Calculated properties

When a neutral vacancy on the phosphorus sublattice (V_{P}) (site 2 of 4) in gallium aluminum phosphide (Ga₃AlP₄) [P3m1] (calculated in a cell of 32 atoms) is calculated with PBE+D3(BJ) (remark: doubtful), the total spin magnetic moment of the cell is 0.224 μB and the largest local spin magnetic moment μ_spin is 0.057 μB.